Simulation summary

Calculations on NbPdSe₅ (Cmcm) with r²SCAN+rVV10 yield a formation energy of -0.58 eV/atom.
Calculations on CaPd₅Si₂ (Immm) with r2SCAN yield a formation energy of -0.74 eV/atom.
With r2SCAN, we obtain for YCo₃Ga₂ (P-62m) a formation energy of -0.33 eV/atom.
With r2SCAN, we obtain for La₃Al₅O₁₂ garnet a formation energy of -3.47 eV/atom.
Calculations on LaMg₂Ag₂Sn₂ (R-3m) with r2SCAN yield a formation energy of -0.44 eV/atom.
Calculations on MgNb₄Ir₅ (P4/mmm) with r2SCAN yield a formation energy of -0.56 eV/atom.
Calculations on PaHIBr (R3m) with r²SCAN+rVV10 yield a formation energy of -1.11 eV/atom.
With r²SCAN+U, we obtain for CrWO4 (Cmmm) a formation energy of -2.25 eV/atom.